DFT results

Task: estimate the rigid-ion Morse (force field) result for trigonal ordered Sn0.25Ge0.25Si0.5O2 (P3m1, No. 156).
Answer: lowest ω_opt(Γ) (< 0 if imaginary) -123.0 cm-1

Q: What does SevenNet-l3i5 (machine-learned potential) give for TaCr2 (P63/mmc) (at 15 GPa)?
A: The lowest ω_opt(Γ) (< 0 if imaginary) is 82.40 cm-1.

Q: What does DFT (PBEsol) give for wurtzite GaN (P63mc) (at 4 GPa)?
A: The lowest ω_opt(Γ) (< 0 if imaginary) is 136.2 cm-1, the average ε_∞ is 5.727, the static refractive index n(0) averaged over directions is 2.393 and the n_e − n_o is 0.037.
Experiment gives GaN (wurtzite, P63mc) at ambient pressure an electronic permittivity of 5.35 (high-frequency) and a refractive index of 2.5.

Task: estimate the SevenNet-0+D3(BJ) (machine-learned potential) result for tetragonal Sr2InTaO6 (P4/mmm, No. 123).
Answer: lowest ω_opt(Γ) (< 0 if imaginary) -93.94 cm-1